DFT results

When hydrogen interstitial defect in a-Ga-Zn-O, Ga/Zn = 1/5 (simulation cell of 150 atoms, sample ID 2) is calculated with r2SCAN (remark: a learned potential made the glass; the activation energy is too high, to judge by measurements), the migration energy for long-range transport measured from the global-minimum site, charge state +1 is 1.62 eV. We ran HISS on hydrogen interstitial defect in a-In-Sn-O, In/Sn = 9/1 (simulation cell of 153 atoms, sample ID 4) (remark: a learned potential made the glass; the activation energy is too high, to judge by measurements on In-Ga-Zn oxides) and found that its migration energy for long-range transport measured from the global-minimum site, charge state +1 is 1.17 eV. When hydrogen interstitial defect in a-In-Si-O, In/Si = 5/1 (simulation cell of 155 atoms, sample ID 6) is calculated with HSE06 (remark: a learned potential made the glass; the activation energy is too high, to judge by measurements on In-Ga-Zn oxides), the migration energy for long-range transport measured from the global-minimum site, charge state +1 is 1.69 eV. When H interstitial in 3:1:2 (In:W:Zn) amorphous In-W-Zn oxide (simulation cell of 155 atoms, sample ID 5) is calculated with DD-PBE0 (remark: a learned potential made the glass; the activation energy is too high, to judge by measurements on In-Ga-Zn oxides), the migration energy for long-range transport measured from the global-minimum site, charge state +1 is 1.27 eV. We ran HISS on hydrogen interstitial defect in a-In-Si-O, In/Si = 14/1 (simulation cell of 152 atoms, sample ID 4) (remark: a learned potential made the glass; the activation energy is too high, to judge by measurements on In-Ga-Zn oxides) and found that its migration energy for long-range transport measured from the global-minimum site, charge state +1 is 1.09 eV. We ran HSE06 (relaxed in HSE06) on H interstitial in 1:1:1 (In:Ga:Mg) amorphous In-Ga-Mg oxide (simulation cell of 154 atoms, sample ID 3) (remark: a learned potential made the glass; the activation energy is too high, to judge by measurements on In-Ga-Zn oxides) and found that its migration energy for long-range transport measured from the global-minimum site, charge state +1 is 1.50 eV. We ran HISS on interstitial H in amorphous In-Ga-Zn oxide (In:Ga:Zn = 5:1:3) (168-atom sample no. 4) (remark: a learned potential made the glass; the activation energy is too high, to judge by measurements) and found that its migration energy for long-range transport measured from the global-minimum site, charge state +1 is 1.25 eV. When hydrogen interstitial defect in a-In-W-O, In/W = 5/1 (simulation cell of 165 atoms, sample ID 4) is calculated with r2SCAN (remark: a learned potential made the glass; the activation energy is too high, to judge by measurements on In-Ga-Zn oxides), the migration energy for long-range transport measured from the global-minimum site, charge state +1 is 1.29 eV. We ran HISS on hydrogen interstitial defect in a-Ga-Zn-O, Ga/Zn = 1/1 (simulation cell of 162 atoms, sample ID 5) (remark: a learned potential made the glass; the activation energy is too high, to judge by measurements) and found that its migration energy for long-range transport measured from the global-minimum site, charge state +1 is 1.11 eV. When H interstitial in 5:1:6 (In:Ga:Zn) amorphous In-Ga-Zn oxide (simulation cell of 162 atoms, sample ID 6) is calculated with r2SCAN (remark: a learned potential made the glass; the activation energy is too high, to judge by measurements), the migration energy for long-range transport measured from the global-minimum site, charge state +1 is 0.94 eV. We ran HISS on H interstitial in 4:1:1 (In:Ga:Sn) amorphous In-Ga-Sn oxide (simulation cell of 155 atoms, sample ID 5) (remark: a learned potential made the glass; the activation energy is too high, to judge by measurements on In-Ga-Zn oxides) and found that its migration energy for long-range transport measured from the global-minimum site, charge state +1 is 1.42 eV. When H interstitial in 1:1:1 (In:Sn:Zn) amorphous In-Sn-Zn oxide (simulation cell of 150 atoms, sample ID 4) is calculated with r2SCAN (remark: a learned potential made the glass; the activation energy is too high, to judge by measurements on In-Ga-Zn oxides), the migration energy for long-range transport measured from the global-minimum site, charge state +1 is 1.21 eV.